GGA-PBEsol gives a neutral germanium monovacancy in trigonal Sr3AuIn3Ge2 (space group P31m, no. 157) (vs. pure elements, 27 atoms/cell) a formation energy E_f of 1.2 eV.
r2SCAN+SOC predicts that tin replacing antimony in trigonal PdPtSb2 (space group P-3m1, no. 164) (1 out of 18) has a density of electronic states g(E) within roughly 0.4 eV on either side of the Fermi level of 0.479 states/eV per atom.
SevenNet-0 (machine-learned potential) gives bromine replacing sulfur in orthorhombic Ag2CdSnS2Se2 (space group Fmm2, no. 42) (1 out of 8) an energy of substitution of -0.5 eV.
HSE predicts that germanium replacing aluminum in hexagonal HfCu2Al (space group P6_3/mmc, no. 194) (1 out of 8) has a density of electronic states g(E) within roughly 0.4 eV on either side of the Fermi level of 0.264 states/eV per atom.
evGW0@r2SCAN gives monoclinic Hf2Se3Te (space group Pm, no. 6) a theoretical max. energy gap near EF of 0.490 eV and a theoretical ε(lowest unoccupied) − ε(highest occupied) of 0.490 eV.
GGA-PBEsol predicts that BaAg5Ga2 (space group Immm) has a theoretical electronic band gap of 0.0 eV.
MS1 predicts that the neutral carbon self-interstitial in tetragonal Nb2WCrC2 (space group P4mm, no. 99) (vs. pure elements, 24 atoms/cell) (remark: doubtful: it includes the strain energy of another functional's geometry) has a formation energy E_f of 1.5 eV.
DFT-LDA predicts that a two-dimensional crystal of monoclinic As2O3 (space group C2, no. 5) (number of layers: 1) has a CBM depth below vacuum of 2.2 eV.
r2SCAN+rVV10 gives cubic Ag7Al (space group Fm-3m, no. 225) (remark: doubtful) a density of electronic states g(E) within roughly 0.4 eV on either side of the Fermi level of 0.229 states/eV per atom.
PET-OMat-S (machine-learned potential) gives Pd substituting for Rh (next to 1 Co and 6 La) in La6Rh2CoPt (space group R3) (1 in 8) an energy of substitution of 0.1 eV.
HSE12 predicts that the NiAs-type AlP (10-10) surface (space group P6_3/mmc, no. 194) (12.4 Å thick film) (remark: doubtful) has a WF of 6.0 eV.
r²SCAN gives lead replacing iridium in orthorhombic IrCuAl2 (space group Cmme, no. 67) (1 out of 8) (remark: doubtful: two programs disagree under PBEsol) an energy of substitution of 7.0 eV.
DFT-LDA predicts that the (110) surface of Y3AlN (space group Cmcm) (6.8 Å film) (remark: doubtful: it includes the strain energy of another functional's geometry) has a specific surface energy of 1.4 J/m^2.
rVV10 gives a two-dimensional crystal of monoclinic PdP2S6 (space group C2, no. 5) (thickness of 2 layers) an orientationally averaged effective hole mass (harmonic average) of 0.769 m_0.
GGA-PBEsol gives iridium replacing germanium in hexagonal MnCoGe (space group P6_3/mmc, no. 194) (1 out of 12) a density of electronic states g(E) within roughly 0.4 eV on either side of the Fermi level of 0.876 states/eV per atom, a DOS spin polarization near EF of 0.56 %, a net spin magnetization integrated over the cell of 30.16 Bohr magnetons and a largest atomic spin magnetic moment of 2.594 Bohr magnetons.
r2SCAN+SOC gives the monoclinic Y6BS5 (010) surface (space group C2/m, no. 12) (11.6 Å thick film) a density of electronic states g(E) within roughly 0.2 eV on either side of the Fermi level of 0.453 states/eV per atom.